BaPtSb (space group P-6m2), (10-11)-oriented surface by BEEF-vdW, on RPBE's structures -> BEEF-vdW adsorption energy of CO -1.34 eV
V6MnGa (space group Pm-3), (100)-oriented surface by BEEF-vdW, on RPBE's structures -> BEEF-vdW adsorption energy of CO -2.47 eV
Zr4BN2 (space group Cmcm), (023)-oriented surface by BEEF-vdW, on RPBE's structures -> BEEF-vdW adsorption energy of CO -3.41 eV
Y4Pt3Ga (space group Pmm2), (001)-oriented surface by BEEF-vdW, on RPBE's structures -> BEEF-vdW adsorption energy of CO -0.91 eV